Simulation summary

We ran DD-PBE0 on HSE06 geometries on Ga_Zr-Ge_Zr in monoclinic ZrO₂ (charge 0, spin 1/2, about C1 symmetry, nucleus: Zr with 7 O at 2.02 to 2.37 Å, 2.37 Å from the atom with the most spin) (remark: a lower, rearranged state exists; the isotropic part lacks core polarization) and found that its axial ⁹¹Zr hyperfine coupling b (A∥ = a + 2b) is -2.25 MHz.